DFT results

| compound | symmetry | case | method | incompressibility [GPa] |
|---|---|---|---|---|
| tetragonal AgAl₂Cu₂Ni | P4mm | (1+1) SL | MACE-MPA-0 (machine-learned potential) | 115 |